crystal, space group, case, theory, theoretical E_gap [eV]
MgSn₅O₆, Cm, "two-dimensional crystal, 2 ML", r²SCAN+rVV10, 1.79